{"compound": "Ir2 O12 Y5", "space_group": "#12", "system": "(11-2) facet", "method": "r²SCAN+rVV10", "surface energy [J/m2]": 1.23}